First-principles data

formula	symmetry	system	method	remark	result
Zr8V	I4/mmm, tetragonal	(001)-plane biaxial strain: -3%	r2SCAN	doubtful	strain energy Es 7.097 meV/atom
ordered Ga0.4Al0.6N	Imm2, orthorhombic	+6.75% [001]/[100] shear strain	CHGNet 0.3.0 (machine-learned potential)	-	strain energy Es 15.93 meV/atom; shear component of the stress tensor 6.773 GPa
A15 V3Ir	-	(110)-plane biaxial strain: -2.4%	PBEsol	-	strain energy Es 22.84 meV/atom; mean in-plane stress σ∥ (positive = tensile) -11.61 GPa
InAlSb2	R3m	-2% biaxial strain in the (0001) plane	PET-OMAD-S (machine-learned potential)	-	strain energy Es 7.362 meV/atom; mean in-plane stress σ∥ (positive = tensile) -1.915 GPa
Sc3InO	Pm-3m, cubic	+1.5% [111] uniaxial strain, lateral dimensions fixed	SevenNet-0 (machine-learned potential)	-	strain energy Es 1.405 meV/atom; uniaxial stress (tension positive) 1.837 GPa
tetradymite-type Sb2SeTe2	R-3m, rhombohedral	(11-20)-plane biaxial strain: -2%	SCAN+rVV10	-	strain energy Es 5.769 meV/atom; mean in-plane stress σ∥ (positive = tensile) -1.524 GPa
Y2Zr2O7	Fd-3m, cubic	uniaxial [001] strain of +3.6%	PBEsol	-	strain energy Es 13.14 meV/atom; uniaxial stress (tension positive) 9.235 GPa
BaSrAl4Ge4	Cmmm, orthorhombic	+3% [100]/[001] shear strain	PBEsol	doubtful	strain energy Es 1.087 meV/atom
MgZrCo2	Fm-3m, cubic	(110)-plane biaxial strain: +1.5%	PET-OMat-S (machine-learned potential)	-	strain energy Es 4.662 meV/atom; mean in-plane stress σ∥ (positive = tensile) 3.288 GPa
Au3Cu2	P-3m1	+3.6% uniaxial strain along [11-20], other dimensions held	BEEF-vdW	doubtful	strain energy Es 8.005 meV/atom
NbAs	I41md, tetragonal	uniaxial [110] strain of -2.25%	LAK	-	strain energy Es 9.448 meV/atom; uniaxial stress (tension positive) -7.357 GPa
Ca2Si3O8	C2/m, monoclinic	under biaxial strain of +1% in the (001) plane, other dimensions fixed	PET-OMat-S (machine-learned potential)	-	strain energy Es 2.074 meV/atom; mean in-plane stress σ∥ (positive = tensile) 3.036 GPa